Computed values

Calculations on ZrSb2O6F2 (#164) with AK13 yield a hole mass (harmonic mean over directions) of 3.708 m_e. With HSE06, we obtain for HgZn3S2Se2 (#5) a hole mass (harmonic mean over directions) of 0.316 m_e and an energy of mixing from Hg2SSe and Zn2SSe in the I-42d structure of 6.983 meV/atom. With AK13, we obtain for IrCsSe2 (#164) a hole mass (harmonic mean over directions) of 0.955 m_e. Calculations on magnesium metasilicate (#12) with SCAN+rVV10 yield a hole mass (harmonic mean over directions) of 2.566 m_e.